According to HISS + transition-state theory with a kT/h prefactor, an intact Si–N bond near the interface between Si₃N₄ and Si(001) (0.5 Å into the Si from interface 1, total charge 0, reaction: among the atoms of Si-N + HF, a step that breaks F-H and forms Si-F and N-H) (remark: one path at one site in one model; a more direct path may be much lower; not checked against measurements) has a log10 kf (kf in s⁻¹, ZPE-corrected) at 125 °C of 5.9, a log10 kf (kf in s⁻¹, ZPE-corrected) at 400 °C of 9.0, a log10(k_reverse [s⁻¹]) at 125 °C, incl. ZPE of 4.6 and a log10(k_reverse [s⁻¹]) at 400 °C, incl. ZPE of 8.2.
According to r2SCAN-D4/SMD//B3LYP-D4, the aqueous-phase reaction of two molecules of HF with the low-k SiCOH model cluster Si(CH₃)₂(OH)–OSi(OH)₃ that breaks the Si–O bond (3 further explicit waters, etchant at 1 mol/L, its parts already together, associative path) (remark: this method missed its lab check; the change with temperature is unreliable) has a log10(k_Eyring/s⁻¹) per bond at 80 °C with 1 mol/L pre-associated etchant of 1.9.
At the ωB97M-V//r2SCAN+rVV10 level, the reaction Ga* + F* + HCOOH(g) → Ga(HCOO)* + HF(g) at a top Ga atom (originally bonded to 5 F) on amorphous form of GaF₃ (1.39 nm² cell) (remark: not checked against measurements; one site of one small amorphous model) shows an energy change on ligand uptake of -0.44 eV.
At the PBEsol level, diffusion of the pair of substitutional Al and a vacancy on Ta sites along the Σ13 (31-40) twin boundary in WC-type TaN (remark: not checked against measurements; not relaxed in its magnetic state) shows a minimum migration barrier over directions, relative to the bulk value of -0.65 eV and a migration barrier in the easiest direction minus the bulk's, plus the segregation energy of -2.35 eV.
According to optB88-vdW//rev-vdW-DF2, SiH4 adsorbed on Co/Si-terminated CoSi(100) precovered with 3.4 CH2CHCH2 per nm² (1.17 nm² cell) (remark: the same calculation in rev-vdW-DF2 missed its lab check on clean surfaces; the layer rearranges into a higher form than its reference, and a lower one may exist; it may split as it lands) has an E_ads (negative if bound) of -0.70 eV and a ΔΔE_ads vs. clean surface (positive = weaker binding) of 0.26 eV.
According to PBE0-D3(BJ)//ωB97X-D3(BJ), the vapor-phase conversion of Zn(C₂H₅)₂ and NH₂ into Zn(C₂H₄)(C₂H₅) and NH₃ by an abstraction mechanism has an enthalpy of reaction at 298 K of -60.0 kJ mol⁻¹.
At the transition-state theory on r2SCAN+rVV10 level, the reaction Si-C + CH3OH → Si-OCH3 + H-C of one molecule with one Si-C bond in non-crystalline SiC hydrogenated to 42 at.% H (cell formula Si₄₀C₄₄H₆₀) (at one 1.89 Å bond picked as typical, with the attacked Si bonded to 4 C, and the leaving C to 2 H and 2 Si at angles of 105°, 107° and 115° to the bond) (remark: not checked against measurements; the glass is a bond-switching model; the highest of 2 saddles; rough, as the saddle's unstable mode wasn't resolved; a higher saddle may lie on the way; no tunnelling or back reaction) shows a lg A at 25 °C (prefactor A in s⁻¹, incl. ZPVE contribution) of 12.4, a base-10 logarithm of the unimolecular rate constant in s⁻¹ for reaction of the pre-reactive complex at 400 °C of -11.8, a log₁₀ k_eff (effective rate per bond in s⁻¹, equilibrium with 1 bar gas, 400 °C) of -21.7, a lg A at 400 °C (prefactor A in s⁻¹, incl. ZPVE contribution) of 12.1, a base-10 logarithm of the unimolecular rate constant in s⁻¹ for reaction of the pre-reactive complex at 900 °C of -1.7 and a log₁₀ k_eff (effective rate per bond in s⁻¹, equilibrium with 1 bar gas, 900 °C) of -10.8.
At the transition-state theory with Eckart tunneling on ωB97M-V//ωB97X-D3(BJ) level, the gas-phase conversion of SiF₂I₂ to SiFI₃ via protonolysis by HI with release of HF (remark: this method missed its lab check on rates) shows a log₁₀ of the second-order rate constant (cm³ molecule⁻¹ s⁻¹) in the infinite-pressure limit at 100 °C of -38.4, a log₁₀ of the second-order rate constant (cm³ molecule⁻¹ s⁻¹) in the infinite-pressure limit at 200 °C of -33.2, a log₁₀ of the second-order rate constant (cm³ molecule⁻¹ s⁻¹) in the infinite-pressure limit at 300 °C of -29.9 and a log₁₀ of the second-order rate constant (cm³ molecule⁻¹ s⁻¹) in the infinite-pressure limit at 400 °C of -27.5.
At the ωB97M-V//ωB97X-D3(BJ) level, the gas-phase reaction MoCp2 + C6H5OH → MoH(OC6H5)Cp2 (second reactant: a molecular model of a phenolic hydroxyl; surface modeled: an oxidised carbon mask, or a resist) (remark: not checked against measurements) shows a ΔH‡ (298 K, triplet path, vs. separated reactants) of 92.9 kJ mol⁻¹.
According to LAK on r2SCAN geometries, an O atom (bonded to 2 In and 1 Zn; to 3 In and 1 Zn without the defect; 3.49 Å from the defect) at an O vacancy (charge 0; the missing O was bonded to 3 In and 1 Zn; nearest metals In at 2.1 Å, Zn at 2.1 Å, In at 2.1 Å, In at 2.4 Å and In at 3.8 Å) in In-Zn-O in the amorphous phase (In:Zn at. ratio 5:1) (remark: such values missed their lab check; a learned potential made the glass; it may ionize in a larger cell) has an electric quadrupole coupling constant C_Q of the O-17 nucleus of 3.10 MHz.
According to harmonic transition-state theory on RPBE//rev-vdW-DF2, the elementary step CH₃CH₂I* ⟶ CH₂CH₂I* + H* on a Ru(0001) surface precovered with 4-isopropyltoluene at 0.6 nm⁻² (1.59 nm² cell, cymene: p-cymene) (remark: any barrier to entering the layer is left out; the saddle is mainly another motion than the bond's breaking; may be too fast, as any rise to the separated fragments isn't counted; a reactant or product has no intact minimum; further bonds break past the saddle) has a log10(reaction probability per collision from the gas) at 300 °C, site blocking by the layer ignored of -2.2.
At the HSE06-D3(BJ)//r2SCAN+rVV10 level, the ligand transfer F* + SiHCl(CH3)2 → Cl* + SiHF(CH3)2, which hands Cl to the added Hf atom (originally bonded to 6 F) on HfF₄(100) with one added HfF₄ unit (1.52 nm² cell) (remark: r2SCAN+rVV10 missed its lab check on barriers; a more strongly bound state lies off this path) shows an overall barrier including desorption (largest rise from any state to a later one) of 0.80 eV.
At the ωB97M-V/SMD//B3LYP-D4 level, Mo–O bond cleavage in MoO₂(OH)-OMoO₂OH (a cluster model of MoO₃) by F⁻ in aqueous solution (3 further explicit waters, etchant at 1 mol/L, a path on which the metal first binds the new group) (remark: this method missed its lab check; includes the metal's uptake of water; the metal may hold too few waters; forms with a further bridge, which can be much lower, were left out) shows an electronic energy, with respect to the isolated reactants, of the intermediate with the bond unbroken and a new group other than H2O bound to the metal centre of -141.4 kJ mol⁻¹, an E_elec(TS2, Mo–O breaking and H transfer) − E_elec(separated reactants) of -87.3 kJ mol⁻¹ and an Eel(product complex) − Eel(separated reactants) of -122.7 kJ mol⁻¹.
According to PBEsol on r2SCAN geometries, amorphous W₅₀Si₂₀N₃₀ with one added Y atom (relaxed from the largest voids, mean over sites) (remark: the same calculation in r2SCAN missed its lab check; a learned potential made the glass; other atoms move most in some hops; a lower path may be missing; an estimate, as the glass settled further at some sites; single hops understate the barrier to diffusion) has an E_sol(TS) of the lowest-barrier hop, ref. bulk Y of 0.98 eV.
According to r2SCAN on r2SCAN+rVV10 geometries, a C atom (in C4H11N2Sb; bonded to 3 H and N; C-N 1.47 Å; one of 2 alike) of the adsorbed product of the step O-Sb(NMe2)2* + H → O-Sb(NMe2)(NMeCH2)* + H2 (earlier: Sb(NMe2)3 binds at O-H and loses NMe2 as HNMe2) on α-cristobalite SiO2(101) with 4.9 single silanols per nm² (coverage 0.61 per nm²) (remark: the product may have lower forms; less sure, as electrons probably drifted into a level that the hole pulls down) has a Bader charge on C in the core-hole state, including the charge of the hole of -0.77 e and an adsorbate's uptake of Bader electrons in response to core ionisation (overstates the charge transfer) of 0.08.
According to ωB97X-D3(BJ), the gas-phase insertion NiCl2 + SiCl2 → Ni(SiCl3)Cl (remark: spin-contaminated) has a Δ‡S at 298 K and 1 bar (singlet PES, referenced to separated reactants) of -159.4 J/(mol K) and a ZPE correction to the singlet barrier height measured from the isolated reactants of 2.1 kJ mol⁻¹.